## ZrPtPdZn (Imm2)
DFT-HSE06 results
formation energy from the elements: -0.9 eV atom⁻¹

## CsTl2InBr4 (P2/m)
DFT (LDA) results
remark: doubtful: it includes the strain energy of another functional's geometry
formation energy from the elements: -1.2 eV atom⁻¹